hexagonal beryllium oxide (P63mc) / HSE06 hybrid DFT / calculated band gap 9.6 eV; vs expt.: BeO (wurtzite, P63mc): band gap 10.59 eV